Task: estimate the transition-state theory on optB88-vdW//r2SCAN+rVV10 result for the reaction O-[C6H15Si]* + HfCp(NMe2)3 → O-Hf(C5H5)(NMe2)2* + [C6H15Si]NMe2 (HfCp(NMe2)3 = (cyclopentadienyl)tris(dimethylamido)hafnium) at a full inhibitor layer of butyl(dimethylamino)dimethylsilane (bound by SiMe2(nBu)(NMe2) + H* → SiC6H15* + C2H7N; 2.5 per nm²) on amorphous HfO2 film surface with an areal OH density of 6.7/nm² (1.19 nm² cell, gas at 10 Pa) (remark: not checked against measurements; from a constrained structure, not a true saddle; one patch of a glass that a learned potential made; the final products' energy is unknown; with estimated vibrations).
Answer: log10 of net reaction events per site per second at 150 °C, disregarding competing reactions -48.8, log10 of net reaction events per site per second at 250 °C, disregarding competing reactions -40.8 and log10 of net reaction events per site per second at 350 °C, disregarding competing reactions -35.4

Task: estimate the transition-state theory on r2SCAN+rVV10 result for the reaction AlMe3 → AlMe2* + Me* (AlMe3 = trimethylaluminium) at a full inhibitor layer of (dimethylamino)trimethylsilane (bound by SiMe3(NMe2) → SiC5H14N* + ½ H2; 2.0 per nm²) on bare W(110) (1.48 nm² cell, gas at 10 Pa) (remark: not checked against measurements; the product can fall back, so it assumes a further step that takes 1 s; with estimated vibrations).
Answer: log10 of net reaction events per site per second at 150 °C, disregarding competing reactions 4.0, log10 of net reaction events per site per second at 250 °C, disregarding competing reactions 0.5 and log10 of net reaction events per site per second at 350 °C, disregarding competing reactions -2.0

Task: estimate the transition-state theory on optB88-vdW//r2SCAN+rVV10 result for the reaction Et2S → C2H5S* + C2H5* (Et2S = diethyl sulfide) on bare copper(111) (0.88 nm² cell, gas at 10 Pa) (remark: r2SCAN+rVV10 missed its lab check on sticking probabilities; a structure isn't fully relaxed; the product can fall back, so it assumes a further step that takes 1 s; with estimated vibrations).
Answer: log10 of net reaction events per site per second at 150 °C, disregarding competing reactions -4.6, log10 of net reaction events per site per second at 250 °C, disregarding competing reactions -5.6, log10 of net reaction events per site per second at 350 °C, disregarding competing reactions -6.8 and log10 of net reaction events per site per second at 450 °C, disregarding competing reactions -7.6

Q: What does transition-state theory on optB88-vdW//r2SCAN+rVV10 give for the reaction Mo(cht)(CO)2* + H2 → Mo(cht)(CO)(H2)* + CO on a-Si3N4 with 4.3 NH2 and 4.3 NH groups per nm² after chemisorption of Mo(cht)(CO)3 as Mo(cht)(CO)2* with loss of CO (1.16 nm² cell, gas at 10 Pa) (remark: not checked against measurements; its edge-sharing tetrahedra may be unusually reactive; one patch of a glass that a learned potential made; the slab has a lower form; with estimated vibrations)?
A: The log10 of net reaction events per site per second at 150 °C, disregarding competing reactions is -20.0, the log10 of net reaction events per site per second at 250 °C, disregarding competing reactions is -15.5, the log10 of net reaction events per site per second at 350 °C, disregarding competing reactions is -12.5 and the log10 of net reaction events per site per second at 450 °C, disregarding competing reactions is -10.2.

Task: estimate the transition-state theory on r2SCAN+rVV10 result for the reaction RuO4 → RuO4* (between the inhibitors) at a full inhibitor layer of CF3COOH (bound by CF3COOH → C2O2F3* + ½ H2; 6.3 per nm²) on bare ruthenium(0001) (1.57 nm² cell, gas at 10 Pa) (remark: not checked against measurements; from a constrained structure, not a true saddle; the inhibitors move aside, over an unknown barrier; the top may be a constrained point on the way into the layer; with estimated vibrations).
Answer: log10 of net reaction events per site per second at 150 °C, disregarding competing reactions -27.9, log10 of net reaction events per site per second at 250 °C, disregarding competing reactions -22.5 and log10 of net reaction events per site per second at 350 °C, disregarding competing reactions -18.7

Task: estimate the transition-state theory on rev-vdW-DF2//r2SCAN+rVV10 result for the reaction O-H* + Hf(NMe2)4 → O-Hf(NMe2)3* + HNMe2 (Hf(NMe2)4 = tetrakis(dimethylamido)hafnium) at a full inhibitor layer of benzotriazole (bound by benzotriazole + OH* → C6H4N3* + H2O; 2.1 per nm²), less one molecule per cell, on amorphous SiO2 film surface with an areal OH density of 4.1/nm² (1.45 nm² cell, gas at 10 Pa) (remark: not checked against measurements; one patch of a glass that a learned potential made; the reference layer relaxed to a lower form; the slab has a lower form; with estimated vibrations).
Answer: log10 of net reaction events per site per second at 150 °C, disregarding competing reactions -0.3, log10 of net reaction events per site per second at 250 °C, disregarding competing reactions -1.0 and log10 of net reaction events per site per second at 350 °C, disregarding competing reactions -1.4

Task: estimate the transition-state theory on HSE06-D3(BJ)//r2SCAN+rVV10 result for the reaction MoCp2H2 → MoH(C5H5)2* + H* (opening one of the surface's Si-Si bonds; MoCp2H2 = bis(cyclopentadienyl)dihydridomolybdenum) on H-passivated Si(100)-2×1 with each dimer atom bonded to one H (1.18 nm² cell, gas at 10 Pa) (remark: r2SCAN+rVV10 missed its lab check on sticking probabilities; the product can fall back, so it assumes a further step that takes 1 s).
Answer: log10 of net reaction events per site per second at 150 °C, disregarding competing reactions -10.6, log10 of net reaction events per site per second at 250 °C, disregarding competing reactions -8.8, log10 of net reaction events per site per second at 350 °C, disregarding competing reactions -8.9 and log10 of net reaction events per site per second at 450 °C, disregarding competing reactions -9.5

Q: What does transition-state theory on optB88-vdW//r2SCAN+rVV10 give for the reaction O-H* + SiMe2Cl2 → O-SiMe2Cl* + HCl (SiMe2Cl2 = dichlorodimethylsilane) on amorphous Al2O3 with 7.2 OH per nm² (1.11 nm² cell, gas at 10 Pa) (remark: r2SCAN+rVV10 missed its lab check on sticking probabilities; one patch of a glass that a learned potential made; the adsorbed product is no minimum; the slab has a lower form)?
A: The log10 of net reaction events per site per second at 150 °C, disregarding competing reactions is 4.4, the log10 of net reaction events per site per second at 250 °C, disregarding competing reactions is 4.3, the log10 of net reaction events per site per second at 350 °C, disregarding competing reactions is 4.3 and the log10 of net reaction events per site per second at 450 °C, disregarding competing reactions is 4.2.

Task: estimate the transition-state theory on optB88-vdW//r2SCAN+rVV10 result for the reaction MoO2Cl2 → MoO2Cl* + Cl* at a full inhibitor layer of butanal (bound by butanal → C4H7O* + ½ H2; 5.9 per nm²), less one molecule per cell, on bare Mo(110) (1.54 nm² cell, gas at 10 Pa) (remark: not checked against measurements; from a constrained structure, not a true saddle; the adsorbed precursor is ionized, so this holds only at about one per cell; the product can fall back, so it assumes a further step that takes 1 s; the top may be a constrained point on the way into the layer; with estimated vibrations).
Answer: log10 of net reaction events per site per second at 250 °C, disregarding competing reactions -4.1, log10 of net reaction events per site per second at 400 °C, disregarding competing reactions -6.4 and log10 of net reaction events per site per second at 550 °C, disregarding competing reactions -7.8

Task: estimate the transition-state theory on rev-vdW-DF2//r2SCAN+rVV10 result for the reaction O-[C5H13O2Si]* + Ru(EtCp)2 → O-Ru(EtCp)* + [C5H13O2Si]EtCp (Ru(EtCp)2 = bis(ethylcyclopentadienyl)ruthenium) at a full inhibitor layer of trimethoxy(propyl)silane (bound by Si(nPr)(OMe)3 + H* → SiC5H13O2* + CH4O; 2.0 per nm²), less one molecule per cell, on a-WO3 surface (4.1 OH nm⁻²) representing the native oxide of tungsten (1.46 nm² cell, gas at 10 Pa) (remark: not checked against measurements; from a constrained structure, not a true saddle; one patch of a glass that a learned potential made; the final products' energy is unknown; with estimated vibrations).
Answer: log10 of net reaction events per site per second at 150 °C, disregarding competing reactions -53.1, log10 of net reaction events per site per second at 250 °C, disregarding competing reactions -43.1 and log10 of net reaction events per site per second at 350 °C, disregarding competing reactions -36.4